{"formula": "melt-quenched amorphous InGaZnO4 (quench rate 3 K/ps)", "case": "Zn atom (neighbours O at 2.00, 2.01, 2.07, 2.11 and 2.12 Å; nearest metal Zn at 3.08 Å), undefected host, quenched structure no. 1", "xc": "r2SCAN meta-GGA", "remark": "not checked against measurements; a learned potential made the glass", "initial-state ΔBE(Zn 1s) vs. the Zn mean in the defect-free film [eV]": -0.16}